1. PtNi3GeSi3 (Pm), +2.4% uniaxial strain along [010]: PBEsol lattice constant a 5.200 Å, lattice constant b 3.528 Å, lattice constant c 5.680 Å, density 8.415 g/cm³, mean distance to the nearest neighbour 2.318 Å, shortest distance from Pt to its first shell of neighbours 2.364 Å
2. orthorhombic Pb4SSe2Te (Pmmm, no. 47): PET-OMat-S (machine-learned potential) (remark: without LO-TO splitting) top optical phonon 164 cm⁻¹
3. monoclinic WMoTe4 (C2/m, no. 12), ε_[010] = +1.2%, uniaxial: rev-vdW-DF2 (remark: doubtful) hole mass (harmonic mean over directions) 1.438 m_e
4. tetragonal Sn2PbCaSe6 (P4/mmm, no. 123): PET-OMat-S (machine-learned potential) energy of formation -0.28 eV per atom